DFT results

According to r2SCAN+rVV10, from the optical spectrum, CsNa4Bi4 (P4/mmm, #123) has a Drude plasma energy ħω_p of 5.81 eV.